1. TiSi$_2$O$_6$ [C222], -2.25% biaxial strain in the (100) plane: PET-MAD-S 1.6 (machine-learned potential) energy relative to the unstrained cell 7.423 meV/atom, mean in-plane stress, positive in tension -3.315 GPa
2. Ge3Si [P3m1], +6.75% shear strain between [0001] and [11-20]: GGA-PBEsol energy relative to the unstrained cell 12.55 meV/atom, shear stress 2.702 GPa
3. CdZnS2 [R3m], -3% biaxial strain in the (0001) plane: GGA-PBE energy relative to the unstrained cell 15.11 meV/atom, mean in-plane stress, positive in tension -3.489 GPa
4. Ta$_3$AlC$_2$ MAX phase, -0.75% biaxial strain in the (10-10) plane: SevenNet-0 (machine-learned potential) energy relative to the unstrained cell 1.343 meV/atom, mean in-plane stress, positive in tension -2.157 GPa
5. SrCu$_2$O$_3$ [Cmmm], -1.2% biaxial strain in the (010) plane: PET-MAD-S 1.6 (machine-learned potential) energy relative to the unstrained cell 2.202 meV/atom, mean in-plane stress, positive in tension -2.259 GPa
6. HfW2Ti5C8 [C2/m], +3.38% shear strain between [010] and [001]: PET-OMat-S (machine-learned potential) energy relative to the unstrained cell 7.005 meV/atom, shear stress 6.274 GPa
7. R-Nb2O5 [C2/m], +2% uniaxial strain along [100]: PET-OMat-S (machine-learned potential) energy relative to the unstrained cell 2.929 meV/atom, uniaxial stress, positive in tension 3.235 GPa
8. SiGe [P3m1], +3.6% biaxial strain in the (0001) plane: GGA-PBEsol energy relative to the unstrained cell 30.91 meV/atom, mean in-plane stress, positive in tension 5.924 GPa
9. Na6Cl5I [Cmmm], +1% biaxial strain in the (001) plane: PET-MAD-S 1.6 (machine-learned potential) energy relative to the unstrained cell 0.877 meV/atom, mean in-plane stress, positive in tension 0.560 GPa
10. moganite (SiO2) [C2/c], +2% uniaxial strain along [001], other dimensions held: Vashishta (force field) energy relative to the unstrained cell 0.962 meV/atom, uniaxial stress, positive in tension 1.182 GPa
11. TiMo2ReS8 [P-6m2], +4.5% shear strain between [11-20] and [1-100]: rev-vdW-DF2 energy relative to the unstrained cell 4.989 meV/atom, shear stress 2.097 GPa
12. FeRuCo2Ni2 [Pm], -1% uniaxial strain along [010]: PET-OMat-S (machine-learned potential) energy relative to the unstrained cell 0.849 meV/atom, uniaxial stress, positive in tension -2.370 GPa
13. C15 NbCo$_2$, +2% biaxial strain in the (001) plane, other dimensions held: PET-MAD-S 1.6 (machine-learned potential) energy relative to the unstrained cell 14.66 meV/atom, mean in-plane stress, positive in tension 9.074 GPa
14. YSc$_2$In$_3$N$_6$ [Cm], +2.4% biaxial strain in the (001) plane, other dimensions held: GGA-PBE energy relative to the unstrained cell 16.48 meV/atom, mean in-plane stress, positive in tension 8.010 GPa
15. GeSiO$_4$ [C2], +0.75% uniaxial strain along [100]: PET-MAD-S 1.6 (machine-learned potential) energy relative to the unstrained cell 0.175 meV/atom, uniaxial stress, positive in tension 0.505 GPa
16. In$_8$Te$_2$Se$_3$S$_3$ [Pm], +1.5% biaxial strain in the (001) plane: PBE+D3(BJ) energy relative to the unstrained cell 2.551 meV/atom, mean in-plane stress, positive in tension 1.065 GPa
17. SnGeO$_4$ [Cmmm], +1.5% shear strain between [010] and [001]: rigid-ion Morse (force field) energy relative to the unstrained cell 0.666 meV/atom, shear stress 1.339 GPa
18. LaCu$_2$InO$_4$ [C2/m], -2% biaxial strain in the (001) plane: GGA-PBE energy relative to the unstrained cell 5.937 meV/atom, mean in-plane stress, positive in tension -2.875 GPa
19. HfNbTi$_2$O$_8$ [Cmm2], -2% uniaxial strain along [100]: MACE-MPA-0 (machine-learned potential) energy relative to the unstrained cell 4.415 meV/atom, uniaxial stress, positive in tension -6.049 GPa
20. InGa$_2$AlO$_6$ [R3], -0.5% uniaxial strain along [1-100]: GGA-PBEsol energy relative to the unstrained cell 0.241 meV/atom, uniaxial stress, positive in tension -1.320 GPa
21. In$_5$Ga$_3$Te$_3$Se$_5$ [Cm], -1% uniaxial strain along [010]: PBE+D3(BJ) energy relative to the unstrained cell 0.568 meV/atom, uniaxial stress, positive in tension -0.586 GPa
22. TiHfSi [P6$_3$/mmc], +1.2% biaxial strain in the (0001) plane: PET-OMAD-S (machine-learned potential) energy relative to the unstrained cell 4.369 meV/atom, mean in-plane stress, positive in tension 3.483 GPa
23. diopside (CaMgSi2O6) [C2/c], -2% biaxial strain in the (001) plane: MACE-MPA-0+D3(BJ) (machine-learned potential) energy relative to the unstrained cell 7.137 meV/atom, mean in-plane stress, positive in tension -5.422 GPa
24. B1 SiC, +3.6% uniaxial strain along [111]: PET-OMat-S (machine-learned potential) energy relative to the unstrained cell 23.70 meV/atom, uniaxial stress, positive in tension 23.10 GPa